{"compound": "O vacancy with 2 N in place of 2 O beside it near the interface of amorphous Al2O3 on amorphous InGaZnO4", "system": "in the amorphous InGaZnO4, 0.2 Å away from interface 1", "method": "TASK", "remark": "one site in one model; a metastable level in HSE06; the same calculation in HSE06 missed its lab check", "(+1/0) charge transition level above the VBM of amorphous InGaZnO4 [eV]": 0.78, "(-1/-2) charge transition level above the VBM of amorphous InGaZnO4 [eV]": 2.27}
{"compound": "vacant O site near the boundary between non-crystalline SiO2 and non-crystalline InGaZnO4 (model 2)", "system": "in the amorphous SiO2, 1.7 Å away from interface 1", "method": "HSE06 hybrid DFT", "remark": "one site in one model; includes a wider rearrangement of the stack; this method missed its lab check", "(+2/0) charge transition level above the VBM of amorphous InGaZnO4 [eV]": 2.22}